Simulation summary

compound; space group; system; method; remark; result
non-crystalline In–Ga–Zn oxide with [In]:[Ga]:[Zn] = 1:1:2; -; "O atom (bonded to 1 In, 1 Ga and 2 Zn; 3.79 Å from the defect) at an O vacancy holding one H (charge -1; as H on metal; the missing O was bonded to 2 In and 2 Zn; nearest metals Zn at 1.6 Å, In at 1.9 Å, Zn at 2.3 Å, In at 2.8 Å and Zn at 3.5 Å)"; HSE06 on r2SCAN geometries; "such values missed their lab check; a learned potential made the glass; metals trap two of the electrons, and in HSE06 such forms are almost never as stable as charge +1"; ¹⁷O C_Q 3.72 MHz
the aqueous cleavage of the Si-H bond of Si(GeH3)(SiH3)(OH)-H (a cluster model of SiGe) by water; -; 3 further explicit waters, in pure water, direct path with no adduct; ωB97M-V/SMD//B3LYP-D4; "this method missed its lab check; the change with temperature is unreliable"; "ΔG‡(80 °C, largest rise from reactants or any earlier minimum) 117.4 kJ/mol; log10 of the reaction rate per bond in 1/s from the Eyring equation for pure water at 80 °C -4.5; ΔG‡(160 °C, largest rise from reactants or any earlier minimum) 130.8 kJ/mol; log10 of the reaction rate per bond in 1/s from the Eyring equation for pure water at 160 °C -2.8"
non-crystalline InGaZnO₄; -; "Zn atom (bonded to 4 O; 4.00 Å from the defect) at an O vacancy holding two H (charge +2; as one H on metal and a hydroxyl; the missing O was bonded to 2 In, 1 Ga and 1 Zn; nearest metals In at 2.0 Å, Zn at 2.1 Å, Ga at 2.3 Å, In at 2.8 Å and Zn at 3.2 Å)"; r²SCAN; "not checked against measurements; a learned potential made the glass; without the cell's charged background, about 0.2 eV higher per unit of positive charge; with the core hole its sign may differ"; "initial-state Zn 1s core-level shift (CLS) from the mean Zn binding energy in the defect-free film 0.46 eV; ΔEB(Zn 1s, initial state) with respect to the same site in the defect-free cell 0.10 eV"
cubic TiC (titanium carbide); Fm-3m; randomly distributed N_C substitutional defects, C-site fraction 12%, overall site fraction 5.8/100, no phonons, direction-averaged; r2SCAN + Kubo-Greenwood on PBEsol geometries; "not checked against measurements; over 15% unsure, as the sampled cells differ; the extrapolation to zero broadening is over 20% unsure; unreliable and perhaps mostly an artifact, as the method gives even the perfect crystal a sizable resistivity"; "residual (zero-temperature) resistivity 13.2 uOhm cm; residual electrical resistivity normalized by defect concentration 2.3 μΩ cm per % of sites"
α-cristobalite SiO₂(101) with single silanols (one OH per surface Si) at 4.9 per nm²; -; "reaction O-AlMe(OiPr)* + NH3 → O-Al(NH2)(OiPr)* + CH4 (co-reactant's ligand exchange; following O-H* + AlMe2(OiPr) → O-AlMe(OiPr)* + CH4; the grafted Al is bonded to one O and one OH of the surface), in-plane supercell area 1.63 nm²"; transition-state theory on RPBE//r2SCAN+rVV10; r2SCAN+rVV10 missed its lab check on barriers; "log₁₀ of the first-order rate constant for reaction from the adsorbed state, in s⁻¹, at 300 °C -0.7; log₁₀ of the first-order rate constant for reaction from the adsorbed state, in s⁻¹, at 400 °C 1.4"
the reaction CH3N(CH2)NH2* + O* → CH3N(CH)NH2* + OH* on W(110); -; -; r2SCAN+rVV10//rev-vdW-DF2; not checked against measurements; reaction energy relative to isolated adsorbed species, without coadsorbate interactions 0.58 eV
CHCNC/IrAl(110) with mixed Al/Ir termination; -; -; optB88-vdW//rev-vdW-DF2; the same calculation in rev-vdW-DF2 missed its lab check; ΔE_form with CH₄, NH₃ and H₂ gases as the energy reference 5.44 eV
Si(100)-(2×1), with one Cl on each dimer atom; -; "etch step (*O)(*Si)(*SiCl)SiCl + Cl2(g) → (*O)(*Si)SiCl2 + *SiCl2 (Cl2 breaking the Si-Si dimer bond; O inserted in one of its back bonds), 1.18 nm² cell"; transition-state theory on RPBE//r2SCAN+rVV10; "r2SCAN+rVV10 missed its lab check on barriers; a lower path may exist"; "log10 reaction rate (s⁻¹ per free site, from gas, 1 Torr, 25 °C) -18.1; log10 reaction rate (s⁻¹ per free site, from gas, 1 Torr, 250 °C) -9.3; log10 reaction rate (s⁻¹ per free site, from gas, 1 Torr, 600 °C) -4.4"